Calculated properties

ZrHfO₄ (No. 7), tungsten–aluminum complex (W_Hf–Al_Hf), polar orthorhombic phase, Hf and Zr in alternate (001) planes, charge 0, spin 1/2, about C1 symmetry, nucleus: O with 1 Al at 2.07 Å, 2 Zr at 2.16 to 2.35 Å and 1 W at 2.23 Å, 2.23 Å from the atom with the most spin
functional: DD-PBE0 on HSE06 geometries
isotropic hyperfine parameter a for ¹⁷O: -1.59 MHz
uniaxial hyperfine constant b of the oxygen-17 nucleus (A∥ = a + 2b): -4.19 MHz
¹⁷O quadrupole coupling constant: -1.37 MHz
Voronoi atomic spin population ρ: 0.030 electrons

NiO (100) surface, no adsorbates, top Ni atom (originally bonded to 5 O) carrying 2 Cl and 2 PMe3 (the surface has 2 H on its O atoms), 1.38 nm² cell
functional: r2SCAN+rVV10
net Bader charge on the Ni atom: 0.85 e
total Bader charge on the ligands: -0.88 e
outward shift of the Ni atom: 2.24 Å
smallest bond length linking the nickel atom to the surface: 1.97 Å
CN of Ni to the surface (remaining bonds, excluding ligands): 1

monoclinic ZrO2 (P21/c), La on Zr's site next to interstitial H, charge -1, spin 1/2, about C1 symmetry, nucleus: La with 7 O at 2.26 to 2.46 Å, part of the defect, 3.61 Å from the atom with the most spin
functional: r2SCAN on HSE06 geometries
remark: hardly checked against measurements for such a metal; this charge is never the stable one; the isotropic part lacks core polarization
isotropic hyperfine constant a_iso of ¹³⁹La: -4.99 MHz
axial component T of the ¹³⁹La A-tensor (A∥ = a_iso + 2T): 0.54 MHz

the gas-phase oxidative addition IrH(PF3)3 + H2O → IrH2(OH)(PF3)3
functional: transition-state theory with Eckart tunneling on ωB97M-V//ωB97X-D3(BJ)
remark: this method missed its lab check on rates; may be far slower at low pressure
log10 P_rxn (per collision, T = 100 °C, high-pressure limit): -18.3
log10 P_rxn (per collision, T = 200 °C, high-pressure limit): -15.6
log10 P_rxn (per collision, T = 300 °C, high-pressure limit): -13.7
log10 P_rxn (per collision, T = 400 °C, high-pressure limit): -12.3

adsorbate-free amorphous InGaZnO₄, reaction TiCl4 → TiCl3* + Cl* (dissociative adsorption), 1.16 nm² cell
functional: r2SCAN+rVV10
remark: one patch of a glass that a learned potential made
highest occupied orbital energy E_HOMO of the unreacted slab (vacuum level at zero): -7.24 eV
vacuum-aligned lowest empty level of the slab before the surface reaction: -5.32 eV
transition-state shift in the cell's outward dipole with respect to the surface before the reaction step: -0.32 e Å

amorphous In-Ga-Zn-O (In:Ga:Zn = 1:2:1), H atom (neighbours Ga at 1.61 Å (which has 3 O), In at 2.00 Å (5 O); nearest O at 2.59 and 2.68 Å) at an O vacancy holding one H (charge +1; as H on metal; the missing O was bonded to 1 In and 2 Ga; nearest metals Ga at 1.9 Å, In at 2.1 Å, Ga at 2.4 Å, Zn at 2.8 Å and In at 3.6 Å)
functional: HSE06 on r2SCAN geometries
remark: such values missed their lab check, which had only other elements; a learned potential made the glass
²H quadrupolar coupling constant (C_Q): 0.076 MHz
η (EFG): 0.33

interstitial H in amorphous In-Ga-Zn oxide (In:Ga:Zn = 1:1:2), 162-atom sample no. 1
functional: HISS + transition-state theory with r2SCAN prefactors
remark: a learned potential made the glass; the activation energy is too high, to judge by measurements
log10 of the defect diffusion coefficient in cm²/s for charge state +1 at 100 °C: -19.6
log10 of the defect diffusion coefficient in cm²/s for charge state +1 at 200 °C: -15.2

monoclinic HfO2 (P21/c), Al on Hf's site next to Al on Hf's site, charge -1, spin 1/2, about C1 symmetry, nucleus: Al with 4 O at 1.84 to 1.88 Å, part of the defect, 2.62 Å from the atom with the most spin
functional: DD-PBE0 on HSE06 geometries
remark: this charge is never the stable one; the isotropic part lacks core polarization
isotropic hyperfine parameter a for ²⁷Al: -12.6 MHz
b(²⁷Al) = (A_∥ − A_iso)/2: 0.34 MHz

the reaction CH2CHCH(CH2)O* → CH2CHCHCH2* + O* on Rh(100)
functional: harmonic transition-state theory on RPBE//rev-vdW-DF2
log10(k_f/s⁻¹) at 200 °C: 7.0
log10(k_f/s⁻¹) at 300 °C: 8.2
log10(k_f/s⁻¹) at 400 °C: 9.0
base-10 logarithm of the per-site reverse rate constant in s⁻¹ at 300 °C and unit coverages: -0.5

amorphous SiO₂ carrying 2.1 O-bound trimethylsilyl groups and 2.1 OH on each square nanometer, etch step (*O)3Si(OH) + HF(g) + NH3(g) → (*O)3SiF + H2O(g) + NH3(g) (HF replacing OH, with NH3 as the proton's relay), at the Si that starts bonded to O at 1.60, O at 1.61, O at 1.62 and O at 1.65 Å, whose 1.62 Å bond breaks, 1.45 nm² cell
functional: transition-state theory on rev-vdW-DF2//r2SCAN+rVV10
remark: r2SCAN+rVV10 missed its lab check on barriers; a proton is already shared or passed in the adsorbed state; one patch of a glass that a learned potential made; one site of one small amorphous model; the products lie above the transition state
log₁₀[k(25 °C)/s⁻¹] for reaction from the adsorbed complex: -5.4
log₁₀[k(250 °C)/s⁻¹] for reaction from the adsorbed complex: 2.4
log₁₀[k(600 °C)/s⁻¹] for reaction from the adsorbed complex: 6.5

extra Pb atom in OSG (SiCOH) in which one quarter of the bridges are CH₂, Fermi level at mid-gap
functional: PBEsol on r2SCAN geometries
remark: not checked against measurements; the glass is a bond-switching model; no lower charge was tried
charge state with the lowest formation energy: 0.00 e

AlTiN₂ (No. 141), V_N–Ar complex, Ar next to 3 Al and 3 Ti and 10 N
functional: r2SCAN+rVV10 on rescaled r2SCAN geometries
remark: not checked against measurements; the small cell strains the interstitial, raising its energy
E_b of interstitial Ar to the vacancy (no ZPE, E_b > 0 for attraction): 6.09 eV
E_b(Ar–vacancy) for interstitial Ar (positive = bound, incl. r²SCAN ZPE): 6.09 eV

AlCl₃* dissociation to AlCl₂* + Cl* on the (110) face of Al-terminated Al₃Ta carrying 8.6 CH₃ per nm², 1.4 nm² cell
functional: harmonic transition-state theory on optB88-vdW//rev-vdW-DF2
remark: the same calculation in rev-vdW-DF2 missed its lab check on clean surfaces' barriers; the layer has a lower arrangement that the search missed; any barrier to entering the layer is left out; no saddle was found on the path; may be too fast, as any rise to the separated fragments isn't counted
decadic logarithm of the reactive sticking coefficient at 300 °C in the absence of blocking by the layer: -15.2

Ga-Zn-O in the amorphous phase (Ga:Zn at. ratio 2:1), O atom (bonded to 2 Ga and 1 Zn; 2.99 Å from the defect) at an O vacancy holding two H (charge 0; as two H on metals; the missing O was bonded to 3 Ga; nearest metals Ga at 1.8 Å, Ga at 2.1 Å, Ga at 2.2 Å, Zn at 3.4 Å and Ga at 3.5 Å)
functional: HSE06 on r2SCAN geometries
remark: such values missed their lab check; a learned potential made the glass
NQCC C_Q for ¹⁷O: 4.85 MHz

reactant complex of the gas-phase ligand exchange Ta((CH3)3CN)(N(CH3)2)3 + BH3 → TaH((CH3)3CN)(N(CH3)2)2 + BH2N(CH3)2, singlet
functional: ωB97X-D3(BJ)
distance between the Ta and N atoms whose bond is broken in the reaction: 1.98 Å
tantalum-nitrogen bond order from Mayer analysis for the bond that the reaction breaks: 1.20
distance between the B and H atoms whose bond is broken in the reaction: 1.27 Å
boron-hydrogen bond order from Mayer analysis for the bond that the reaction breaks: 0.68
Ta–H distance (bond formed in the reaction): 2.10 Å
Mayer bond order of the new Ta–H bond made by the reaction: 0.28

third intermediate of the wet etch of Si₃N₄ by aqueous H₂PO₄⁻, for cleavage of the Si-N bond of the cluster Si(NH₂)F₂-N(SiH₃)₂, 3 further explicit waters, etchant at 1 mol/L, associative path; at this point: adduct
functional: B3LYP-D4/C-PCM
d(Si–N) for the bond to the leaving group: 1.796 Å

CuAu-I ordered GaInAs₂ (No. 115), hydrogen–zinc complex (Hᵢ–Zn_Ga), In and Ga in alternate (001) planes (the real alloy is mostly random), charge 0, Cs symmetry, local vibrational mode: the 3rd highest of 3, a bend or wag of H across its bond to As
functional: RPBE at r2SCAN's lattice
harmonic vibrational frequency (64-site supercell, single k-point): 406 cm-1

Ta2C (P-3m1), Pd migration by the vacancy mechanism, on Ta's site, paired with a vacancy of Ta
functional: RPBE on r2SCAN geometries
remark: not checked against measurements
binding energy of the solute–vacancy pair (positive values mean binding): 0.81 eV

ferroelectric TaLiO₃ (No. 161), arsenic at an interstitial site (Asᵢ)
functional: HSE06 hybrid DFT
remark: the guest may have taken a host atom's site
closest arsenic–oxygen distance, charge state +5: 1.81 Å

Rh in place of one Ru atom 2.3 Å below the Ru(10-11) surface
functional: r2SCAN+rVV10 on rescaled rev-vdW-DF2 geometries
remark: the same calculation in rev-vdW-DF2 missed its lab check on pure metals
reaction energy ΔE for host + Rh(s) → Rh-substituted host + Ru(s): 0.15 eV
segregation energy relative to the equivalent site 4.4 Å below the surface (negative if this site is favored): 0.17 eV

reaction 1/2 W(s) + SiH4(g) → 1/2 WSi2(s) + 2 H2(g)
functional: r2SCAN+rVV10//rev-vdW-DF2
remark: not checked against measurements
electronic energy of reaction: -0.68 eV
free energy change of the reaction at 200 °C, 1 bar of each gas: -1.17 eV
free energy change of the reaction at 300 °C, 1 bar of each gas: -1.26 eV
free energy change of the reaction at 400 °C, 1 bar of each gas: -1.36 eV

IrSi (No. 62), (100) surface, MnP-type structure, axes b < a < c, 16.6 Å slab, with a stepped cut in a cell of 6.50 × 7.06 Å at 63°, on one of the slab's two faces, for the Ir atom 0.65 Å below the outermost atom
functional: r2SCAN meta-GGA
Bader effective charge Q: -1.08 e
shortest iridium-silicon distance: 2.297 Å

O_i near the amorphous SiO₂/amorphous InGaZnO₄ interface, model 2, 6.3 Å into the amorphous InGaZnO4 from interface 2, bonded to 1 Ga + 1 In + 1 Zn at charge +2, bonded to 1 Ga + 1 In + 1 Zn at charge -2
functional: TASK
remark: one site in one model; a metastable level in HSE06; the glass itself may hold the carrier; the defect moves or rebonds away from this site; not converged with the cell's size; its depth differs with its charge; the same calculation in HSE06 missed its lab check
E_t − E_v (-1/-2), a-InGaZnO₄: 0.59 eV

β-Si₃N₄, hydrogen–silicon complex (Hᵢ–Si_N), on the N site with 3 Si neighbours at a mean 1.74 Å, net spin 0 μB at charge 0 and 1 μB at charge -1
functional: HISS
remark: one charge is never the lowest (negative U); this method missed its lab check
ε(-/0) − E_v: 5.74 eV
E_c − ε(-/0): 0.88 eV